Calculated properties

According to LDA, pyrochlore Sc2Si2O7 [Fd-3m] (-1% biaxial strain in the (111) plane) has a computed band gap of 3.74 eV.
At the r²SCAN level, orthorhombic nickel germanide [Pnma] (+3% strain applied along the [010] axis) shows a ρ(300 K) of 11.2 μΩ cm. Measurements on NiGe (Pnma) find a resistivity of 16 μΩ cm (film, germanide formed on Ge at 300-500 C).
At the SCAN level, Cu$_{4}$PtBa [P-6m2] shows a volume of 16.8 Å³/atom.
According to HSE, InTl$_{3}$K$_{2}$Cl$_{6}$ [C2] (in the unit cell of K$_{2}$Tl$_{3}$InBr$_{6}$) has a computed direct gap E$_{g}$,dir of 3.806 eV.
At the HSE12 level, OsNbP [F-43m] shows a ν$_{H}$ of 0.333, a longitudinal wave speed c$_{L}$ in a polycrystal of 5.928 km/s, a transverse wave speed c$_{T}$ in a polycrystalline solid of 2.970 km/s and a Debye temperature from elastic wave velocities of 389.5 K.
According to GGA-PBEsol, InYSSe [R3m] has an electron effective mass of 0.54 m_e.
At the r²SCAN level, Hg$_{4}$Mg$_{2}$Se$_{3}$S$_{3}$ [P1] shows a lowest optical phonon frequency at Γ (imaginary shown as negative) of 23.22 cm^-1.
At the GGA-PBEsol level, ordered CuAl$_{0.5}$In$_{0.5}$W$_{2}$O$_{8}$ [C2] shows a computed band gap of 0.82 eV.